At the LDA level, AgBr4Sc (P2/m, monoclinic) (remark: doubtful) shows an electron band mass of 1.43 m_e.

According to r²SCAN, O6PbSrTi2 (P4/mmm, tetragonal) (under biaxial strain of -1% in the (001) plane) (remark: doubtful) has an electron band mass of 0.66 m_e.

According to PBEsol, CF5Y3 (P-62m, hexagonal) (at 2 GPa) has an electron band mass of 0.50 m_e.

At the PBEsol level, eitelite C2MgNa2O6 shows an electron band mass of 1.14 m_e.

At the PBE level, 3R-silver aluminate shows an electron band mass of 0.47 m_e.

At the WC level, K2NbO6Ta (Fm-3m, cubic) shows an electron band mass of 0.39 m_e.

According to PBEsol, CdMnS3Zn (Imm2, orthorhombic) (under biaxial strain of -0.75% in the (001) plane) has an electron band mass of 0.34 m_e.

At the PBE level, titanium dioxide-II (Pbcn, orthorhombic) (+3% biaxial strain parallel to (010), zero out-of-plane strain) (remark: doubtful) shows an electron band mass of 1.89 m_e. In experiments on unstrained TiO2 (anatase, I41/amd), the electron mass is 1 m_e (approximate).

According to PBE, C2SiZr (P3m1, trigonal) (remark: doubtful) has an electron band mass of 0.65 m_e.

According to r2SCAN+D3(BJ), SnGeO3 (C2/m) (+0.75% biaxial strain in the (001) plane) has an electron band mass of 0.35 m_e.

According to LDA, PbZnS2 (Cm) (+1.5% biaxial strain in the (010) plane, other dimensions held) has an electron band mass of 0.20 m_e.

According to optB88-vdW, MoS4W (P-6m2, hexagonal) (under biaxial strain of +1.5% in the (0001) plane) has an electron band mass of 0.66 m_e.